[PET-OMAD-S (machine-learned potential)] Al6 Ge2 Rh1 [P-62m, No. 189]: Hill shear modulus = 40.68 GPa, modulus of elasticity (Hill average) = 105.8 GPa, stiffness matrix element C11 = 152.7 GPa, stiffness matrix element C12 = 73.11 GPa, stiffness matrix element C13 = 50.43 GPa, stiffness matrix element C33 = 144.5 GPa
[DFT-PBEsol] As1 Hg1 P1 [R3m, No. 160]: Hill shear modulus = 12.51 GPa, modulus of elasticity (Hill average) = 32.26 GPa, stiffness matrix element C11 = 91.87 GPa, stiffness matrix element C12 = 22.68 GPa, stiffness matrix element C13 = 14.53 GPa, stiffness matrix element C33 = 17.40 GPa
[PET-OMAD-S (machine-learned potential)] Ag2HgSnSSe3 [Cm]: Hill shear modulus = 13.23 GPa, modulus of elasticity (Hill average) = 36.58 GPa, νH = 0.382, vL (polycrystal) = 3.316 km s⁻¹, transverse wave speed cT in a polycrystalline solid = 1.447 km s⁻¹, θD from the mean sound velocity = 163.4 K
[DFT-PBEsol] ordered AgGa0.5Al0.5O2 [P-6m2, No. 187]: Hill shear modulus = 55.94 GPa, modulus of elasticity (Hill average) = 150.6 GPa, stiffness matrix element C11 = 270.4 GPa, stiffness matrix element C12 = 89.22 GPa, stiffness matrix element C13 = 80.04 GPa
[PET-OMAD-S (machine-learned potential)] ordered Cd0.2Hg0.4Zn0.4Se [Imm2, No. 44]: Hill shear modulus = 18.71 GPa, modulus of elasticity (Hill average) = 50.41 GPa, νH = 0.347, vL (polycrystal) = 3.468 km s⁻¹, transverse wave speed cT in a polycrystalline solid = 1.677 km s⁻¹, θD from the mean sound velocity = 189.6 K
[SevenNet-0 (machine-learned potential)] K1 La1 O6 Ti2 [C2/m, No. 12]: Hill shear modulus = 34.61 GPa, modulus of elasticity (Hill average) = 92.23 GPa, νH = 0.333, vL (polycrystal) = 6.226 km s⁻¹, transverse wave speed cT in a polycrystalline solid = 3.119 km s⁻¹, θD from the mean sound velocity = 403.0 K
[DFT-PBEsol] Ba4SbP [Cmcm]: Hill shear modulus = 13.56 GPa, modulus of elasticity (Hill average) = 34.95 GPa, ω_max(Γ) of the simulation cell = 177.5 1/cm, νH = 0.288, vL (polycrystal) = 2.965 km s⁻¹, transverse wave speed cT in a polycrystalline solid = 1.617 km s⁻¹
[PET-OMat-S (machine-learned potential)] C3 Ta2 V1 [P4/nmm, No. 129]: Hill shear modulus = 179.0 GPa, modulus of elasticity (Hill average) = 449.2 GPa, stiffness matrix element C11 = 543.8 GPa, stiffness matrix element C12 = 232.5 GPa, stiffness matrix element C13 = 149.3 GPa, stiffness matrix element C33 = 598.9 GPa